DFT results

Formula, Symmetry, System, Method, Workfunction [eV]
HfTiN (100) surface, #65, slab thickness = 10.4 Å, DFT (PBE), 3.48